Calculations on the band of the O-H stretch of hydrogen-bonded OH bonded to Si (one mode per cell) at the reacting site after the step O-SiMe3* + InMe3 → O-InMe2* + SiMe4 (earlier: SiMe3(NMe2) binds at O-H and loses NMe2 as HNMe2) on α-cristobalite SiO2(101) with 4.9 single silanols per nm² (1.6 nm² cell) with rev-vdW-DF2 (remark: the product may have lower forms) yield an average length of the bonds undergoing the stretching vibration of 0.994 Å.